Calculated properties

Compound; Space group; System; Theory; sub-direct-gap refractive index n(589 nm); Birefringence at 589 nm (if below the direct band gap)
manganese iron oxide MnFeO2; C2/m; gap: HSE06, wavelength: 589, thickness: 500; r2SCAN+U with independent particles and HSE06's gap, at 589 nm; 2.24; 0.030
Zn2KPS; I4mm; gap: G0W0, wavelength: 589, thickness: 500; r2SCAN with independent particles and G0W0's gap, at 589 nm; 2.49; 0.166
Li2WO4; Fd-3m; gap: HSE06, wavelength: 589, thickness: 500; r2SCAN with independent particles and HSE06's gap, at 589 nm; 1.96; 0.000
β-tetraphosphorus pentasulfide; -; gap: HSE06, wavelength: 589, thickness: 500; r2SCAN+D4 with independent particles and HSE06's gap, at 589 nm; 2.60; 0.264
calcium manganese oxide Ca5Mn4O10; C2; gap: HSE06, wavelength: 589, thickness: 500; r2SCAN+U with independent particles and HSE06's gap, at 589 nm; 2.06; 0.178
lutetium gallium oxide LuGaO3; P63/mmc; gap: HSE06, wavelength: 589, thickness: 500; r2SCAN with independent particles and HSE06's gap, at 589 nm; 1.96; 0.025
lithium perrhenate; P3121; gap: HSE06, wavelength: 589, thickness: 500; r2SCAN with independent particles and HSE06's gap, at 589 nm; 1.80; 0.008
BaB2O3F2; P31m; gap: HSE06, wavelength: 589, thickness: 500; r2SCAN with independent particles and HSE06's gap, at 589 nm; 1.64; 0.010
rubidium lithium tin oxide Rb2Li2SnO4; P-1; gap: G0W0, wavelength: 589, thickness: 500; r2SCAN with independent particles and G0W0's gap, at 589 nm; 1.67; 0.058
cesium potassium gold fluoride Cs2KAuF6; P4/mmm; gap: HSE06, wavelength: 589, thickness: 500; r2SCAN+rVV10 with independent particles and HSE06's gap, at 589 nm; 1.58; 0.101
chromium(III) arsenate; I41md; gap: HSE06, wavelength: 589, thickness: 500; r2SCAN with independent particles and HSE06's gap, at 589 nm; 2.19; 0.177
barium manganese palladium oxide Ba8Mn13Pd3O40; P2/m; gap: HSE06, wavelength: 589, thickness: 500; r2SCAN+U with independent particles and HSE06's gap, at 589 nm; 2.41; 0.246
BaSe; Cmcm; gap: G0W0, wavelength: 589, thickness: 500; r2SCAN+rVV10 with independent particles and G0W0's gap, at 589 nm; 2.35; 0.050
K2Si5S11; P1; gap: HSE06, wavelength: 589, thickness: 500; r2SCAN+rVV10 with independent particles and HSE06's gap, at 589 nm; 2.29; 0.045
Co3As2O6; I-43m; gap: HSE06, wavelength: 589, thickness: 500; r2SCAN+U with independent particles and HSE06's gap, at 589 nm; 1.93; 0.003
double perovskite PtZnLa2O6; -; gap: HSE06, wavelength: 589, thickness: 500; r2SCAN with independent particles and HSE06's gap, at 589 nm; 2.37; 0.028